DFT results

wurtzite CdSe (P6₃mc) in which 1.39% of the Cd sites hold In, a dopant density of 2.4×10²⁰ cm⁻³, periodic dopant array, charge state q = 0, cell fixed to the undoped r2SCAN+rVV10 lattice, no SOC by r²SCAN (remark: the same calculation in HSE06 missed its lab check) => computed change in E_g on adding as many electrons to the undoped host in jellium -0.007 eV, absorption-edge upshift ΔE (undoped host + jellium, same electron concentration n) 0.900 eV, optical mass m_opt with the donors replaced by host atoms and jellium at the same free-electron count 0.260 mₑ, bare free-carrier plasmon energy of the impurity-free host with the same number of added electrons in jellium 1.14 eV
TaF5 + BBr3 → TaBrF4 + BBr2F (gas-phase ligand exchange) by r2SCAN-D4//ωB97X-D3(BJ) (remark: not checked against measurements) => enthalpy of reaction at 298 K -36.0 kJ/mol
Al(CH3)2Cl2(ads) on RuAl(110) with Al/Ru termination by optB88-vdW//rev-vdW-DF2 (remark: the same calculation in rev-vdW-DF2 missed its lab check; a bond is so stretched that an adsorbate may be little more than its pieces; some starts fell apart, so it may be short-lived) => formation energy relative to Al(s), CH4(g), HCl(g) and H2(g) -3.05 eV
monoclinic HfO2 (space group P21/c), In on Hf's site next to Sn on Hf's site, charge -1 by r²SCAN (remark: such values missed their lab check, which had only other elements) => initial-state Hf 4f ΔBE referenced to the defect-free host (1 atom, distance to defect center 4.0 Å, algebraic minimum over 2 nonequivalent sites at that distance) -0.29 eV, initial-state Hf 4f core-level binding energy shift relative to the pristine crystal for an atom 4.0 Å from the defect center (higher value of 2 inequivalent site types at that distance) -0.21 eV, initial-state ΔBE(Hf 4f) vs. defect-free crystal (single atom at r = 4.7 Å from defect center) -0.28 eV, initial-state ΔBE(Hf 4f) vs. defect-free crystal (single atom at r = 5.1 Å from defect center) -0.29 eV